DFT results

We ran r²SCAN+rVV10 on the reaction Hf(NO3)4 → HfN3O10* + NO2* (in which further bonds part too) on clean TiSi₂(001) with the C54 structure (1.57 nm² surface unit cell) (remark: not checked against measurements; a structure isn't fully relaxed; other bonds change too; the slab has a lower form) and found that its reaction energy to the adsorbed products relative to the separated reactants (annealed surface) is -10.12 eV.
When the reaction IrF2* + H* → IrF* + HF* on Ir(111) is calculated with rev-vdW-DF2 (remark: this method puts whole depositions too far uphill), the ΔE_rxn (species adsorbed separately) is -0.24 eV.
When the reaction SiH3* → SiH* + H2(g) (elimination from an adsorbed fragment; the group's H leaves with one of its own H atoms) at the two atoms of one dimer (Ge-SiH3 and Ge-H) on H/Si(001)-(2×1), H-covered everywhere but the reaction site (surface cell area 2.36 nm²) is calculated with rev-vdW-DF2//r²SCAN+rVV10 (remark: not checked against measurements; other bonds change too), the reaction energy to the separated products is 1.75 eV, the ΔE_r to the adsorbed product state, prior to desorption is 1.69 eV and the desorption energy of the gas-phase product is 0.06 eV.
When the cleavage of one H atom from adsorbed N(CH₃)₂ to form CH₃NCH₂* and H* on the Sc/Si termination of ScSi(010) (axes chosen so that c < a < b) is calculated with r²SCAN+rVV10//rev-vdW-DF2 (remark: not checked against measurements; the program warned about an electronic state), the ΔE_rxn (species adsorbed separately) is 0.28 eV.
We ran HSE06-D3(BJ)//r²SCAN+rVV10 on the reaction CH3* + H* → CH4(g) (recombinative desorption) at two bonded surface atoms (Si-CH3 and Si-H) on otherwise H-covered Si(110) (1.25 nm² cell) (remark: not checked against measurements) and found that its reaction energy to the separated products is 1.93 eV, its ΔE_r to the adsorbed product state, prior to desorption is 1.73 eV and its desorption energy of the gas-phase product is 0.20 eV.
When the reaction CH3C(O)2CHC(CH3)O* → CH3C(O)2CHC(CH2)O* + H* on Rh(211) is calculated with r²SCAN+rVV10//rev-vdW-DF2 (remark: not checked against measurements; the slab's lower magnetic state isn't used), the ΔE_rxn (species adsorbed separately) is -0.58 eV.
When scission of surface-bound Ti(NH)I₄ into surface-bound TiI₄ and NH on the N/Ti termination of TiN(100) is calculated with optB88-vdW//rev-vdW-DF2 (remark: this method puts whole depositions too far uphill; an adsorbed state has a lower form, perhaps behind a barrier), the ΔE_rxn (species adsorbed separately) is 2.16 eV.
When the dissociation of adsorbed BHCl₂ into adsorbed BCl₂ and H on Co(0001) is calculated with rev-vdW-DF2 (remark: not checked against measurements), the ΔE_rxn (species adsorbed separately) is 0.15 eV.
We ran optB88-vdW//rev-vdW-DF2 on *CH₂N → *CH₂ + *N on theta-CuAl₂(001) (Al-terminated) (remark: not checked against measurements) and found that its ΔE_rxn (species adsorbed separately) is -1.01 eV.
When the reaction Cl* + H* → HCl(g) (recombinative desorption) at the two atoms of one dimer (Ge-Cl and Ge-H) on otherwise H-covered 2×1 Ge(001) under an in-plane strain of +1.5% (surface cell area 2.64 nm²) is calculated with rev-vdW-DF2//r²SCAN+rVV10 (remark: not checked against measurements), the reaction energy to the separated products is 1.72 eV.
When cyclo[CCHCH(O)CH₂CH₂CH]* → cyclo[CCCH₂CH₂CH(O)CH]* + H* on W(110) is calculated with rev-vdW-DF2 (remark: not checked against measurements), the ΔE_rxn (species adsorbed separately) is -0.91 eV.
We ran RPBE//rev-vdW-DF2 on the splitting of adsorbed CH₄ into adsorbed CH₃ and one hydrogen adatom on the nitrogen-terminated (101̄1) plane of epsilon-phase TaN (remark: not checked against measurements) and found that its ΔE_rxn (species adsorbed separately) is -0.73 eV.